* perovskite neodymium scandium oxide: PBE0 electronic part of the relative permittivity (εel) 4.22
* Li2MoO4 [R-3]: DFT (PBEsol) electronic part of the relative permittivity (εel) 2.90
* Cr2O3 [R-3c], on the r2SCAN+U structure: DFT (PBEsol) (remark: on the structure from r²SCAN+U) electronic part of the relative permittivity (εel) 10.6 [observed: electronic permittivity 6.5 (from n squared)]
* MgTe2O5 [Pbcn]: revPBE electronic part of the relative permittivity (εel) 4.26